Computed values

Crystal  Space group  Case  Theory  Site-averaged isomer shift δ_IS (CaSnO3 or SnO2 reference) [mm/s]
Sn2MoO6  P321  119Sn Mössbauer resonance  DFT-r2SCAN  0.19
Ba4Sn2O  P21/m  119Sn Mössbauer resonance  DFT-r2SCAN  1.99
Ba2Au3Sn4Bi  P-4m2  119Sn Mössbauer resonance  DFT-r2SCAN  2.21
Ca3Cu4Sn4  C2/m  119Sn Mössbauer resonance  DFT-r2SCAN  1.85
ScPd12Sn3  P4/mmm  119Sn Mössbauer resonance  DFT-r2SCAN  1.72
CeEuNi2Sn4  Amm2  119Sn Mössbauer resonance  DFT-r2SCAN  1.81
La6Cu2Sn7  C2/m  119Sn Mössbauer resonance  DFT-r2SCAN  1.97
RaSr3Sn2  Pmc21  119Sn Mössbauer resonance  DFT-r2SCAN  1.86
CaRhSn5  P4/mmm  119Sn Mössbauer spectrum  DFT-r2SCAN  2.37
InSn3Se4  P4/mmm  119Sn Mössbauer resonance  r2SCAN+rVV10  3.66
SrMgPdSn2  P4/nmm  119Sn Mössbauer resonance  DFT-r2SCAN  1.92
AgSn3Se4  I4/mmm  119Sn Mössbauer spectrum  r2SCAN+rVV10  3.34
BiSn4TeSe2  P2/m  119Sn Mössbauer resonance  r2SCAN+rVV10  3.26
NiCu2Sn4  C2/m  119Sn Mössbauer resonance  DFT-r2SCAN  2.16
MgSn4  P21/c  119Sn Mössbauer resonance  DFT-r2SCAN  2.31
CaIrPdSn2  P4/nmm  119Sn Mössbauer resonance  DFT-r2SCAN  1.65
Ni2IrSn4  R-3m  119Sn Mössbauer resonance  DFT-r2SCAN  1.86
Co3Mn3Sn2O16  Cm  119Sn Mössbauer resonance  DFT-r2SCAN  0.23
Ir4InSn6  I-42m  119Sn Mössbauer resonance  DFT-r2SCAN  1.79
Sr2LaPt4Sn3  P-4m2  119Sn Mössbauer resonance  DFT-r2SCAN  1.68
ScZn2Sn2  Cmcm  119Sn Mössbauer resonance  DFT-r2SCAN  2.15
TiSn9O20  C2/m  119Sn Mössbauer spectrum  DFT-r2SCAN  0.04
MnCo2Sn3  Cmmm  119Sn Mössbauer spectrum  DFT-r2SCAN  1.83
BaAgSn3  I4mm  119Sn Mössbauer spectrum  DFT-r2SCAN  2.29